LaYCu6Ga4Rh4O24 (P23) / r²SCAN / calculated density 7.01 g/cm3 / formation energy with respect to competing phases 23 meV atom⁻¹ / atomization energy per atom 4.84 eV per atom
Ca3SbN (P6_3/mmc, hexagonal) / r²SCAN / calculated density 3.53 g/cm3 / atomization energy per atom 3.95 eV per atom
Pt2CoB2 (R-3m, rhombohedral) / r²SCAN / calculated density 13.73 g/cm3 / formation energy with respect to competing phases 202 meV atom⁻¹ / total density of states (TDOS) at EF 0.57 per eV per atom
Al3La6LiSe14 (P3, trigonal) / r²SCAN / calculated density 5.40 g/cm3 / formation energy with respect to competing phases -2 meV atom⁻¹ / atomization energy per atom 4.88 eV per atom
Ni6YSi6 (P-4b2, tetragonal) / r²SCAN / calculated density 6.20 g/cm3 / atomization energy per atom 5.28 eV per atom / total density of states (TDOS) at EF 0.269 per eV per atom
inverse perovskite InSc3N / r²SCAN / calculated density 4.95 g/cm3 / formation energy with respect to competing phases -113 meV atom⁻¹ / atomization energy per atom 5.13 eV per atom / total density of states (TDOS) at EF 0.47 per eV per atom
W35C37 (Cm, monoclinic) / LDA / calculated density 15.67 g/cm3 / formation energy with respect to competing phases 101 meV atom⁻¹ / total density of states (TDOS) at EF 0.14 per eV per atom
GaNi3Mn2 (C2/m, monoclinic) / r²SCAN / calculated density 8.10 g/cm3 / formation energy with respect to competing phases 16 meV atom⁻¹ / atomization energy per atom 4.22 eV per atom / total density of states (TDOS) at EF 0.39 per eV per atom
Bi16O23 (P1, triclinic), NM calculation / r²SCAN / calculated density 9.25 g/cm3 / atomization energy per atom 3.84 eV per atom
LiMgCd2ZnInS6 (P2/m) / r2SCAN+rVV10 / calculated density 3.80 g/cm3 / formation energy with respect to competing phases 81 meV atom⁻¹ / atomization energy per atom 3.41 eV per atom
OsFeSi4 (P4/mmm, tetragonal), NM calculation / r²SCAN / calculated density 7.34 g/cm3 / atomization energy per atom 5.41 eV per atom / total density of states (TDOS) at EF 0.233 per eV per atom
Tl2Ga2Se3S (Aea2) / r²SCAN / calculated density 6.34 g/cm3 / formation energy with respect to competing phases 20 meV atom⁻¹ / atomization energy per atom 3.24 eV per atom
Al7Sr2Ge (P4/mmm, tetragonal) / r²SCAN / calculated density 3.29 g/cm3 / formation energy with respect to competing phases 40 meV atom⁻¹ / atomization energy per atom 3.54 eV per atom / total density of states (TDOS) at EF 0.27 per eV per atom
GaGe2Sb (I-42d, tetragonal) / r2SCAN+rVV10 / calculated density 5.44 g/cm3 / formation energy with respect to competing phases 111 meV atom⁻¹ / atomization energy per atom 3.48 eV per atom
SrLiAs (Pnma, orthorhombic) / r²SCAN / calculated density 4.04 g/cm3 / formation energy with respect to competing phases -62 meV atom⁻¹ / atomization energy per atom 3.29 eV per atom
Rb2Zn2HfS5 (Cmcm) / r²SCAN / calculated density 4.28 g/cm3 / formation energy with respect to competing phases 20 meV atom⁻¹ / atomization energy per atom 3.97 eV per atom